crystal	symmetry	case	functional	remark	substitution energy [eV]
CsAlTe2	No. 5	Te-site Sb (Sb_Te) (4-fold site), sublattice concentration 1/16	DFT (r2SCAN)	doubtful: it includes the strain energy of another functional's geometry	1.80
Ti2NbMoSe8	No. 1	Se-site Bi (Bi_Se) (site 1 of 4), sublattice concentration 1/32	BEEF-vdW	doubtful: it includes the strain energy of another functional's geometry	1.68
Cs2RbInI4	P2/m	Hg substituting for In, 1 in 4	hybrid DFT (HSE06)	-	1.32
KHS	Cmcm	Sb substituting for S, 1 in 8	PET-OMat-S+D3(BJ) (machine-learned potential)	doubtful: it relaxed to a cell whose proportions differ from the given one's by over 8%	3.31
TaSn3S4Se4	No. 10	Se-site Br (Br_Se) (next to 3 Sn), sublattice concentration 1/8	optB88-vdW	doubtful: it includes the strain energy of another functional's geometry	-0.80
Ga2Se2Te	No. 109	Te-site Bi (Bi_Te), sublattice concentration 1/6	r2SCAN+D4	-	1.22
ZrCuSiP	P4/nmm	Co substituting for Cu, 1 in 8	SevenNet-l3i5 (machine-learned potential)	-	-0.63
K3Au3As2	No. 166	Au-site Cd (Cd_Au), sublattice concentration 1/12	DFT (PBEsol)	-	0.69
Cu3AsS4	Pmn21	Zn substituting for As, 1 in 4	hybrid DFT (HSE06)	-	0.89
ScRhAu2	No. 119	Au-site Cu (Cu_Au) (site 2 of 2), sublattice concentration 1/16	DFT (r2SCAN)	-	0.57
ZrTaC2	No. 156	Ta-site Hf (Hf_Ta) (site 2 of 3), sublattice concentration 1/9	DFT (PBEsol)	-	-0.69
Ba2TaRuO6	No. 65	O-site F (F_O) (next to 2 Ru), sublattice concentration 1/18	DFT (r2SCAN)	-	-0.73
Ga4Al3Sb7	No. 146	Ga-site Zn (Zn_Ga) (site 2 of 2), sublattice concentration 1/8	hybrid DFT (HSE06)	doubtful: it includes the strain energy of another functional's geometry	0.77
Pd2Zn3	No. 166	Zn-site In (In_Zn) (next to 6 Pd and 8 Zn), sublattice concentration 1/21	MACE-MPA-0 (machine-learned potential)	-	0.27
Rh2Pt	No. 164	Pt-site Al (Al_Pt), sublattice concentration 1/9	MACE-MPA-0 (machine-learned potential)	-	-2.29
Ga3AlSe4	No. 156	Se-site Bi (Bi_Se) (site 5 of 8), sublattice concentration 1/24	PBEsol+D3(BJ)	doubtful: it includes the strain energy of another functional's geometry	2.21